Within a mean-field microkinetic model on rev-vdW-DF2 (worse than guessing on published processes), the CoH(PF3)4/(CH3)3CNH2 thermal ALD process for Co on Co(0001) (doses: 10 Pa for 2 s then 100 Pa for 10 s, with 5 s purges) (remark: this model missed its lab check; saturation is unsure, as dense layers rebuild the surface; no growth of Co, with solid C favoured; that may be false, as this functional puts deposition too far uphill; the precursor alone deposits more if its residues can form a compound) is found to have a net growth per cycle of cobalt at a deposition temperature of 300 °C of 0.00 atoms/nm² and a net growth per cycle of cobalt at a deposition temperature of 400 °C of 0.00 atoms/nm².

Within a mean-field microkinetic model on optB88-vdW//rev-vdW-DF2 (worse than guessing on published processes), thermal ALD of CoSi2 on Co/Si-terminated CoSi2(110) using CoCl2, Si2Cl6 and H2 in sequence (doses: 10 Pa for 2 s then 100 Pa for 10 s then 100 Pa for 10 s, with 5 s purges) (remark: this model missed its lab check; growth may be false or begin too cold, as the functionals may put it too far downhill; growth from the precursor alone may be false; some by-products' volatility is assumed; self-limited growth, off the film's composition; the amount may depend on the film's assumed reach) is found to have a net growth per cycle of cobalt at a deposition temperature of 300 °C of 18 atoms/nm², a net growth per cycle of silicon at a deposition temperature of 300 °C of 18 atoms/nm², a net growth per cycle of cobalt at a deposition temperature of 400 °C of 19 atoms/nm² and a net growth per cycle of silicon at a deposition temperature of 400 °C of 19 atoms/nm².